First-principles data

Task: estimate the HSE06 hybrid DFT result for substitutional Co on the Al site in corundum (aluminum(III) oxide) (charge +1, spin 1/2, about C3 symmetry, nucleus: Al with 6 O at 1.84 to 1.98 Å, 2.8 Å from the atom with the most spin, mean of 3 alike) (remark: the isotropic part lacks core polarization).
Answer: isotropic ²⁷Al hyperfine coupling a 5.30 MHz and axial ²⁷Al hyperfine coupling b (A∥ = a + 2b) 1.23 MHz